Calculated properties

Ni2 Zr5 (001) surface in C2/c, 9.3 Å film
functional: GGA-PBEsol
density of states within about 0.2 eV of the Fermi energy: 1.154 states/eV per atom

Ge1 Pd1 Pt1 (100) surface in P4/nmm, 3.8 Å film
functional: r²SCAN
remark: doubtful
density of states within about 0.2 eV of the Fermi energy: 0.394 states/eV per atom

Co1 Cu2 Ni3 (11-20) surface in P3m1, 4.9 Å film
functional: r2SCAN+rVV10
density of states within about 0.2 eV of the Fermi energy: 0.759 states/eV per atom
spin polarization P close to the Fermi level: -58.39 %
maximum spin magnetic moment on a single atom: 2.112 Bohr magnetons

Ir2Rh, (001) film, about 11 Å thick
functional: r²SCAN
density of states within about 0.2 eV of the Fermi energy: 1.083 states/eV per atom